{"formula": "LaSi", "sg": "Cmcm", "xc": "r2SCAN meta-GGA", "bulk modulus B [GPa]": 66}
{"formula": "NbRhSb", "sg": "F-43m", "case": "(110) surface", "xc": "r2SCAN meta-GGA", "E_surf [J/m²]": 1.09}
{"formula": "ordered Hf0.75Ti0.25N", "sg": "R-3m, rhombohedral", "xc": "DFT (PBEsol)", "rigidity modulus [GPa]": 176, "E [GPa]": 437}
{"formula": "chalcopyrite ZnSnP2", "sg": "I-42d", "xc": "r²SCAN+rVV10", "magnetic moment per atom [μB per atom]": 0.00}
{"formula": "lithium strontium orthophosphate (LiSrPO4)", "sg": "P61, hexagonal", "xc": "r2SCAN meta-GGA", "rigidity modulus [GPa]": 43, "E [GPa]": 108}
{"formula": "VWC", "sg": "P3m1, trigonal", "xc": "r2SCAN meta-GGA", "rigidity modulus [GPa]": 169, "E [GPa]": 424}
{"formula": "Cs3Ca2Cl7", "sg": "I4/mmm, tetragonal", "xc": "r2SCAN meta-GGA", "average volume per atom [A^3/atom]": 34.0}
{"formula": "CaNi3Zn2", "sg": "Cmmm, orthorhombic", "xc": "r2SCAN meta-GGA", "theoretical density [g/cm³]": 6.61, "ΔE vs. competing phases [meV/atom]": -16, "atomization energy per atom [eV atom⁻¹]": 3.42, "density of states at the Fermi energy [per eV per atom]": 0.41}
{"formula": "Si2BP", "sg": "I212121, orthorhombic", "case": "light: 520, lifetime: 1, gap: HSE06, bands: semilocal", "xc": "AMSET (on r²SCAN's bands)", "μe in the photovoltaic cell [cm²/Vs]": 2374.5, "hole mobility (μh) of the cell's absorber [cm²/Vs]": 3117.6}
{"formula": "Rb2LiVS4", "sg": "Fddd, orthorhombic", "xc": "GW (G₀W₀@HSE06)", "calculated bandgap energy [eV]": 3.47}
{"formula": "TiGeO4", "sg": "Cmmm, orthorhombic", "xc": "AFQMC on cohesion (with the RPA's size correction)", "cohesive energy from auxiliary-field quantum Monte Carlo [eV atom⁻¹]": 5.845, "correlation share of E_coh [%]": 43}
{"formula": "V3BO6", "sg": "Pnma, orthorhombic", "xc": "r²SCAN+U", "bulk modulus B [GPa]": 199}
{"formula": "Mn9Fe4Ga11", "sg": "Cmmm, orthorhombic", "xc": "r²SCAN+DMFT at 600 K with a fixed double counting, paramagnetic", "DMFT gap in the paramagnetic phase [eV]": 0.0, "largest equal-time local moment along one axis in DMFT [μB]": 3.81, "long-time local moment from DMFT [μB]": 3.69}
{"formula": "PbMgO3", "sg": "R-3, rhombohedral", "xc": "HSE06 hybrid DFT", "calculated bandgap energy [eV]": 2.40}
{"formula": "Li3FeSi2O7", "sg": "P21, monoclinic", "case": "(1 0 -1)-oriented surface", "xc": "r2SCAN meta-GGA", "E_surf [J/m²]": 0.71}
{"formula": "MgAs2O6", "sg": "P-31m", "xc": "r2SCAN meta-GGA", "calculated bandgap energy [eV]": 4.05}
{"formula": "LaNiGe3", "sg": "Cmmm, orthorhombic", "xc": "r2SCAN meta-GGA", "theoretical density [g/cm³]": 7.12, "ΔE vs. competing phases [meV/atom]": 18, "atomization energy per atom [eV atom⁻¹]": 4.67, "density of states at the Fermi energy [per eV per atom]": 0.29}
{"formula": "MnSnO4", "sg": "Cmmm, orthorhombic", "xc": "r²SCAN+U", "ΔEf [eV atom⁻¹]": -1.85}
{"formula": "Sc2RuAu", "sg": "Fm-3m, cubic", "case": "(1 1 1)-oriented surface", "xc": "r2SCAN meta-GGA", "E_surf [J/m²]": 1.55}
{"formula": "Ni3Sn-type lanthanum trialuminide", "sg": "P63/mmc, hexagonal", "xc": "r2SCAN meta-GGA", "strain at ultimate tensile strength (UTS) [%]": 14, "ideal tensile strength along the c axis [GPa]": 11.7}
{"formula": "4H(a)-tantalum(IV) selenide", "xc": "vdW-DF3-opt2", "magnetic moment per atom [μB per atom]": 0.00}
{"formula": "BaSe2S", "sg": "P-421m, tetragonal", "xc": "r²SCAN+rVV10", "theoretical density [g/cm³]": 4.96, "ΔE vs. competing phases [meV/atom]": 52, "atomization energy per atom [eV atom⁻¹]": 3.91}
{"formula": "titanium nickelide (TiNi)", "sg": "I4/mmm, tetragonal", "experiment": "TiNi (phase not stated): density = 6450 kg/m³", "xc": "r2SCAN meta-GGA", "theoretical density [g/cm³]": 6.60, "ΔE vs. competing phases [meV/atom]": 47, "atomization energy per atom [eV atom⁻¹]": 5.02, "density of states at the Fermi energy [per eV per atom]": 1.02}
{"formula": "K2Cu(SO4)2·6H2O", "sg": "P21/c, monoclinic", "xc": "r²SCAN+U+rVV10", "ΔEf [eV atom⁻¹]": -1.38}